Fm-3m sodium chloride (100) deposited on C2/m aluminum niobate (001)
functional: r2SCAN+rVV10 with HSE06 band edges
valence band offset E$_{v}$(NaCl) − E$_{v}$(AlNbO$_{4}$): 0.623 eV
conduction band offset E$_{c}$(NaCl) − E$_{c}$(AlNbO$_{4}$): 2.19 eV

P4$_{2}$/mnm magnesium fluoride (101) deposited on Pnma beryllium aluminate (100)
functional: r2SCAN+rVV10 with HSE06 band edges
valence band offset E$_{v}$(MgF$_{2}$) − E$_{v}$(BeAl$_{2}$O$_{4}$): -2.67 eV
conduction band offset E$_{c}$(MgF$_{2}$) − E$_{c}$(BeAl$_{2}$O$_{4}$): -1.44 eV

Fm-3m CdF2(111) on Fm-3m CaTe(100)
functional: r2SCAN+rVV10 with HSE06 band edges
valence band offset E$_{v}$(CdF$_{2}$) − E$_{v}$(CaTe): -4.62 eV
conduction band offset E$_{c}$(CdF$_{2}$) − E$_{c}$(CaTe): -1.41 eV

Fm-3m potassium bromide (100) deposited on R3m germanium telluride (11-20)
functional: r2SCAN+rVV10 with HSE06 band edges
valence band offset E$_{v}$(KBr) − E$_{v}$(GeTe): -2.30 eV
conduction band offset E$_{c}$(KBr) − E$_{c}$(GeTe): 2.51 eV

Fm-3m sodium bromide (110) deposited on Pnnm indium monosulfide (101)
functional: r2SCAN+rVV10 with HSE06 band edges
valence band offset E$_{v}$(NaBr) − E$_{v}$(InS): -1.88 eV
conduction band offset E$_{c}$(NaBr) − E$_{c}$(InS): 1.57 eV

Fm-3m sodium bromide (110) deposited on Pnma germanium monosulfide (001)
functional: r2SCAN+rVV10 with HSE06 band edges
valence band offset E$_{v}$(NaBr) − E$_{v}$(GeS): -2.29 eV
conduction band offset E$_{c}$(NaBr) − E$_{c}$(GeS): 1.36 eV

P6$_{3}$mc cadmium sulfide (10-10) deposited on Pmn2$_{1}$ Cu$_{2}$HgSiSe$_{4}$(010)
functional: r2SCAN+rVV10 with HSE06 band edges
valence band offset E$_{v}$(CdS) − E$_{v}$(Cu$_{2}$HgSiSe$_{4}$): -0.708 eV
conduction band offset E$_{c}$(CdS) − E$_{c}$(Cu$_{2}$HgSiSe$_{4}$): 0.443 eV

C2/m gallium oxide (100) deposited on C2/c CaGa$_{4}$O$_{7}$(100)
functional: r2SCAN+rVV10 with HSE06 band edges
valence band offset E$_{v}$(Ga$_{2}$O$_{3}$) − E$_{v}$(CaGa$_{4}$O$_{7}$): -0.765 eV
conduction band offset E$_{c}$(Ga$_{2}$O$_{3}$) − E$_{c}$(CaGa$_{4}$O$_{7}$): -1.08 eV

Fm-3m silver chloride (100) deposited on I4$_{1}$/a strontium molybdate (001)
functional: r2SCAN+rVV10 with HSE06 band edges
valence band offset E$_{v}$(AgCl) − E$_{v}$(SrMoO$_{4}$): 1.91 eV
conduction band offset E$_{c}$(AgCl) − E$_{c}$(SrMoO$_{4}$): -0.913 eV

Fm-3m lithium fluoride (100) deposited on F-43m boron arsenide (110)
functional: r2SCAN+rVV10 with HSE06 band edges
valence band offset E$_{v}$(LiF) − E$_{v}$(BAs): -4.17 eV
conduction band offset E$_{c}$(LiF) − E$_{c}$(BAs): 5.93 eV

P6$_{3}$/mmc molybdenum disulfide (0001) deposited on I4/mmm Ba$_{2}$ZrS$_{4}$(110)
functional: r2SCAN+rVV10 with HSE06 band edges
valence band offset E$_{v}$(MoS$_{2}$) − E$_{v}$(Ba$_{2}$ZrS$_{4}$): 0.485 eV
conduction band offset E$_{c}$(MoS$_{2}$) − E$_{c}$(Ba$_{2}$ZrS$_{4}$): 0.569 eV

Fm-3m sodium bromide (100) deposited on Pbam lead zirconate (001)
functional: r2SCAN+rVV10 with HSE06 band edges
valence band offset E$_{v}$(NaBr) − E$_{v}$(PbZrO$_{3}$): -0.101 eV
conduction band offset E$_{c}$(NaBr) − E$_{c}$(PbZrO$_{3}$): 1.70 eV

Cmme Pb$_{2}$OClF(001) deposited on P6$_{3}$mc cadmium selenide (11-20)
functional: r2SCAN+rVV10 with HSE06 band edges
valence band offset E$_{v}$(Pb$_{2}$OClF) − E$_{v}$(CdSe): -1.23 eV
conduction band offset E$_{c}$(Pb$_{2}$OClF) − E$_{c}$(CdSe): 0.647 eV

P-3m1 Ba$_{5}$Ta$_{4}$O$_{15}$(0001) deposited on P3$_{1}$21 aluminum arsenate (0001)
functional: r2SCAN+rVV10 with HSE06 band edges
valence band offset E$_{v}$(Ba$_{5}$Ta$_{4}$O$_{15}$) − E$_{v}$(AlAsO$_{4}$): 1.67 eV
conduction band offset E$_{c}$(Ba$_{5}$Ta$_{4}$O$_{15}$) − E$_{c}$(AlAsO$_{4}$): -0.214 eV

P4$_{2}$/mnm titanium dioxide (100) deposited on P2$_{1}$2$_{1}$2 As$_{2}$SO$_{6}$(001)
functional: r2SCAN+rVV10 with HSE06 band edges
valence band offset E$_{v}$(TiO$_{2}$) − E$_{v}$(As$_{2}$SO$_{6}$): 0.282 eV
conduction band offset E$_{c}$(TiO$_{2}$) − E$_{c}$(As$_{2}$SO$_{6}$): -2.06 eV

Fm-3m KF(100) on Fm-3m NaF(100)
functional: r2SCAN+rVV10 with HSE06 band edges
valence band offset E$_{v}$(KF) − E$_{v}$(NaF): 0.184 eV
conduction band offset E$_{c}$(KF) − E$_{c}$(NaF): -0.252 eV

Fm-3m potassium chloride (110) deposited on P6$_{3}$/m Ba$_{4}$Ta$_{2}$O$_{9}$(0001), fit 2
functional: r2SCAN+rVV10 with HSE06 band edges
valence band offset E$_{v}$(KCl) − E$_{v}$(Ba$_{4}$Ta$_{2}$O$_{9}$): -1.48 eV
conduction band offset E$_{c}$(KCl) − E$_{c}$(Ba$_{4}$Ta$_{2}$O$_{9}$): -0.482 eV

P-3m1 HfS2(0001) on R-3m Sb2Te2Se(0001)
functional: r2SCAN+rVV10 with HSE06 band edges
valence band offset E$_{v}$(HfS$_{2}$) − E$_{v}$(Sb$_{2}$Te$_{2}$Se): -1.71 eV
conduction band offset E$_{c}$(HfS$_{2}$) − E$_{c}$(Sb$_{2}$Te$_{2}$Se): -0.0719 eV

I4$_{1}$/amd titanium dioxide (112) deposited on I4/mmm K$_{2}$HgO$_{2}$(001), fit 2
functional: r2SCAN+rVV10 with HSE06 band edges
valence band offset E$_{v}$(TiO$_{2}$) − E$_{v}$(K$_{2}$HgO$_{2}$): -2.71 eV
conduction band offset E$_{c}$(TiO$_{2}$) − E$_{c}$(K$_{2}$HgO$_{2}$): -2.41 eV

P6$_{3}$/mmc tungsten diselenide (0001) deposited on P4$_{2}$/mnm magnesium hydride (110)
functional: r2SCAN+rVV10 with HSE06 band edges
valence band offset E$_{v}$(WSe$_{2}$) − E$_{v}$(MgH$_{2}$): 2.14 eV
conduction band offset E$_{c}$(WSe$_{2}$) − E$_{c}$(MgH$_{2}$): -1.32 eV

Pm-3m strontium titanate (110) deposited on P-4m2 Ga$_{2}$AsP(100) [zincblende (110)]
functional: r2SCAN+rVV10 with HSE06 band edges
valence band offset E$_{v}$(SrTiO$_{3}$) − E$_{v}$(Ga$_{2}$AsP): -3.19 eV
conduction band offset E$_{c}$(SrTiO$_{3}$) − E$_{c}$(Ga$_{2}$AsP): -1.62 eV

Pna2$_{1}$ magnesium germanium nitride (010) deposited on P2$_{1}$/c lanthanum disilicate (011)
functional: r2SCAN+rVV10 with HSE06 band edges
valence band offset E$_{v}$(MgGeN$_{2}$) − E$_{v}$(La$_{2}$Si$_{2}$O$_{7}$): 1.36 eV
conduction band offset E$_{c}$(MgGeN$_{2}$) − E$_{c}$(La$_{2}$Si$_{2}$O$_{7}$): -1.43 eV

P6$_{3}$/mmc tungsten disulfide (0001) deposited on F-43m gallium arsenide (110)
functional: r2SCAN+rVV10 with HSE06 band edges
valence band offset E$_{v}$(WS$_{2}$) − E$_{v}$(GaAs): -0.328 eV
conduction band offset E$_{c}$(WS$_{2}$) − E$_{c}$(GaAs): -0.130 eV

P4$_{2}$/mnm zinc antimonate (100) deposited on F-43m gallium nitride (110)
functional: r2SCAN+rVV10 with HSE06 band edges
valence band offset E$_{v}$(ZnSb$_{2}$O$_{6}$) − E$_{v}$(GaN): -1.04 eV
conduction band offset E$_{c}$(ZnSb$_{2}$O$_{6}$) − E$_{c}$(GaN): -1.23 eV